1. rhombohedral Bi$_2$Sb$_2$Se$_3$Te$_3$ [R$\bar{3}$m], R$\bar{3}$m configuration, 20% heteroatomic pairs: HSE06+D3(BJ) (remark: doubtful: it includes the strain energy of another functional's geometry) energy relative to the R-3m order with 0% unlike pairs 3.842 meV/atom
2. Zr2WTi2C5 [R3m], R3m order with 12% unlike pairs: HSE06 (remark: doubtful: it includes the strain energy of another functional's geometry) energy relative to the R-3m order with 0% unlike pairs 2.519 meV/atom